compound & symmetry & case & theory & average outward displacement of the defect's nearest neighbors [Å] & maximum host-atom displacement [Å] \\
\hline
ordered Ta0.5Nb0.5N & #174 & neutral Ta antisite on the Nb site (Ta(Nb)) (site 3 of 3), 36-atom cell & GGA-PBEsol & -0.008 & 0.008 \\
normal spinel magnesium gallate & - & neutral Ga monovacancy (V(Ga)), 28-atom cell & GGA-PBE & 0.214 & 0.241 \\
indium monosulfide & #160 & neutral In monovacancy (V(In)) (site 2 of 2), 28-atom cell & PBE+D3(BJ) & -0.446 & 1.411 \\
PbSnS2 & R-3m & neutral Sn-on-Pb antisite, 28-atom cell & GGA-PBE & -0.050 & 0.052 \\